the aqueous oxidation of the Ge-H bond of Ge(GeH3)3-H (a cluster model of germanium) by H2O2 with HF, 3 further explicit waters, etchant at 1 mol/L, its parts already together, one-step oxidation
functional: ωB97M-V/SMD//B3LYP-D4
remark: this method missed its lab check; probably too high, as this functional overestimates saddles with a long O-O bond
electronic energy of the transition state relative to the separated reactants (Ge-O forms, H-O forms, Ge-H breaks, O-O breaks and H transfer): 97.2 kJ/mol

Si–Cl bond scission via acid hydrolysis with H$_3$O⁺(aq) in the post-halogen-etch silicon model cluster Si(SiH$_3$)$_3$–Cl, cluster-continuum, 1 added explicit waters, etchant at 1 M, direct pathway without adduct intermediate
functional: ωB97M-V/SMD//B3LYP-D4
remark: this method missed its lab check; no saddle was found, so a constrained structure stands in for it; with so few waters the separated reactants lie too high, so the etchant seems too reactive
electronic energy of the transition state relative to the separated reactants (Si-O forms and Si-Cl breaks): 65.5 kJ/mol

aqueous cleavage of the Sn-O bond of Sn(CH3)2(OH)-OSn(OH)2CH3 (a cluster model of a tin-oxo resist) by acid hydrolysis with H3O⁺, with 3 extra water molecules treated explicitly, 1 mol L⁻¹ etchant, via hydrolysis
functional: ωB97M-V/SMD//B3LYP-D4
remark: this method missed its lab check; no saddle was found, so a constrained structure stands in for it; includes the metal's uptake of water; the metal may hold too few waters; forms with a further bridge, which can be much lower, were left out
classical barrier height for Sn–O bond rupture relative to separated reactants: -68.3 kJ mol⁻¹

wet-chemical oxidation of the Ge-H bond in GeH(GeH$_3$)$_2$-H (cluster model for Ge) with an aqueous Cl$_2$ solution, etchant conc. 1 M, single-step oxidation, 3 added explicit H₂O
functional: ωB97M-V/SMD//B3LYP-D4
remark: this method missed its lab check; no saddle was found, so a constrained structure stands in for it
electronic energy of the transition state relative to the separated reactants (Ge-Cl forms, H-O forms, Ge-H breaks, Cl-Cl breaks and H transfer): -20.9 kJ/mol